r2SCAN gives ScHf2Pd4Ge4 (Immm) an average Bader charge of Sc of 1.58 e, an average Bader charge of Hf of 1.70 e, an average Bader charge of Pd of -0.74 e and an average Bader charge of Ge of -0.50 e. r2SCAN predicts that Pd5Zn (C2/m) has an average Bader charge of Pd of -0.11 e and an average Bader charge of Zn of 0.56 e. r²SCAN+rVV10 gives CdCl2 (P-3m1) an average Bader charge of Cd of 1.21 e and an average Bader charge of Cl of -0.61 e. r2SCAN gives Ba2Sr (P-3m1) an average Bader charge of Ba of 0.17 e and an average Bader charge of Sr of -0.33 e. r2SCAN predicts that In$_{5}$FeCa (P4/mmm, no. 123) has an average Bader charge of Ca of 1.28 e, an average Bader charge of Fe of -0.09 e and an average Bader charge of In of -0.24 e. r²SCAN+rVV10 predicts that NaKRbAs (P$\bar{3}$m1, no. 164) has an average Bader charge of Rb of 0.67 e, an average Bader charge of K of 0.70 e, an average Bader charge of Na of 0.75 e and an average Bader charge of As of -2.11 e. r²SCAN+U predicts that PuMn$_{2}$RbBr$_{8}$ (P$\bar{3}$, no. 147) has an average Bader charge of Rb of 0.90 e, an average Bader charge of Mn of 1.31 e, an average Bader charge of Pu of 1.96 e and an average Bader charge of Br of -0.69 e. r2SCAN predicts that Sr$_{3}$Si$_{4}$P$_{6}$ (P2$_{1}$/m, no. 11) has an average Bader charge of Sr of 1.49 e, an average Bader charge of Si of 1.54 e and an average Bader charge of P of -1.77 e. r2SCAN gives MgSc2S3 (P-3m1) an average Bader charge of Mg of 1.71 e, an average Bader charge of Sc of 1.63 e and an average Bader charge of S of -1.65 e. r2SCAN predicts that Pd$_{3}$IrLa$_{2}$Sb$_{4}$ (P$\bar{4}$m2, no. 115) has an average Bader charge of La of 1.62 e, an average Bader charge of Ir of -1.12 e, an average Bader charge of Pd of -0.72 e and an average Bader charge of Sb of 0.01 e. r²SCAN+rVV10 predicts that C$_{10}$H$_{12}$O$_{3}$N$_{2}$ (P1, no. 1) has an average Bader charge of C of 0.50 e, an average Bader charge of H of 0.12 e, an average Bader charge of O of -1.21 e and an average Bader charge of N of -1.44 e. r2SCAN predicts that AlFe$_{2}$Si (P4/mmm, no. 123) has an average Bader charge of Fe of -1.13 e, an average Bader charge of Al of 2.21 e and an average Bader charge of Si of 0.05 e. r2SCAN predicts that Sn$_{4}$Mg$_{7}$Ba$_{3}$ (C2/m, no. 12) has an average Bader charge of Ba of 1.14 e, an average Bader charge of Mg of 1.02 e and an average Bader charge of Sn of -2.63 e. r2SCAN gives FeNb3S6 (P6322) an average Bader charge of Fe of 1.12 e, an average Bader charge of Nb of 1.59 e and an average Bader charge of S of -0.98 e. r2SCAN gives Rh5PtZn6 (Cmmm) an average Bader charge of Rh of -0.45 e, an average Bader charge of Pt of -0.77 e and an average Bader charge of Zn of 0.51 e. r2SCAN gives calcium dialuminate (C2/c, no. 15) an average Bader charge of Ca of 1.64 e, an average Bader charge of Al of 2.57 e and an average Bader charge of O of -1.70 e. r2SCAN predicts that BiIn$_{4}$Pd$_{15}$ (P4/mmm, no. 123) has an average Bader charge of Pd of -0.27 e, an average Bader charge of In of 0.85 e and an average Bader charge of Bi of 0.72 e. r2SCAN gives Ir$_{2}$MgSi$_{2}$ (I4/mmm, no. 139) an average Bader charge of Mg of 1.67 e, an average Bader charge of Ir of -1.81 e and an average Bader charge of Si of 0.98 e. r2SCAN gives AlTc$_{2}$Zr$_{3}$ (P4/mmm, no. 123) an average Bader charge of Zr of 1.27 e, an average Bader charge of Tc of -1.51 e and an average Bader charge of Al of -0.81 e. r2SCAN gives GaFeMnCr (I$\bar{4}$m2, no. 119) an average Bader charge of Cr of 0.45 e, an average Bader charge of Mn of 0.18 e, an average Bader charge of Fe of -0.21 e and an average Bader charge of Ga of -0.42 e. r2SCAN predicts that Be$_{4}$B$_{6}$O$_{12}$S (I$\bar{4}$3m, no. 217) has an average Bader charge of Be of 1.75 e, an average Bader charge of B of 2.44 e, an average Bader charge of O of -1.67 e and an average Bader charge of S of -1.64 e. r2SCAN gives Ag7BiSe6 (R3) an average Bader charge of Ag of 0.34 e, an average Bader charge of Bi of 1.16 e and an average Bader charge of Se of -0.59 e. r²SCAN+rVV10 gives Hg2(H4TeO6)(H6TeO6)·2H2O (P-1) an average Bader charge of Hg of 0.66 e, an average Bader charge of H of 0.64 e, an average Bader charge of Te of 3.47 e and an average Bader charge of O of -1.23 e. r2SCAN predicts that Mg6Ag2Zn (Immm) has an average Bader charge of Mg of 1.34 e, an average Bader charge of Ag of -2.68 e and an average Bader charge of Zn of -2.70 e. r²SCAN+rVV10 predicts that Rb3ScS3 (C2/m) has an average Bader charge of Rb of 0.81 e, an average Bader charge of Sc of 1.78 e and an average Bader charge of S of -1.40 e. r2SCAN gives Ca2Ag6Al3 (R-3c) an average Bader charge of Ca of 1.45 e, an average Bader charge of Ag of -0.99 e and an average Bader charge of Al of 1.02 e. r2SCAN gives In$_{2}$AgCa$_{8}$ (C2/m, no. 12) an average Bader charge of Ca of 1.19 e, an average Bader charge of Ag of -3.27 e and an average Bader charge of In of -3.11 e. r²SCAN+U gives PuCaCs$_{2}$Br$_{6}$ (Fm$\bar{3}$m, no. 225) an average Bader charge of Cs of 0.89 e, an average Bader charge of Ca of 1.55 e, an average Bader charge of Pu of 1.50 e and an average Bader charge of Br of -0.81 e. r2SCAN gives Sn$_{2}$Ni$_{2}$Sr (C2/m, no. 12) an average Bader charge of Sr of 1.40 e, an average Bader charge of Ni of -0.50 e and an average Bader charge of Sn of -0.20 e. r²SCAN+U gives Mo$_{2}$NiTlO$_{8}$ (P$\bar{3}$m1, no. 164) an average Bader charge of Tl of 1.23 e, an average Bader charge of Ni of 1.48 e, an average Bader charge of Mo of 2.75 e and an average Bader charge of O of -1.03 e. r²SCAN+rVV10 gives Sn$_{2}$UCuS$_{5}$ (Cmc2$_{1}$, no. 36) an average Bader charge of Cu of 0.53 e, an average Bader charge of U of 2.11 e, an average Bader charge of Sn of 1.07 e and an average Bader charge of S of -0.96 e. r²SCAN+rVV10 predicts that NbNa$_{5}$S$_{4}$Cl$_{2}$ (Amm2, no. 38) has an average Bader charge of Na of 0.87 e, an average Bader charge of Nb of 1.97 e, an average Bader charge of S of -1.14 e and an average Bader charge of Cl of -0.88 e.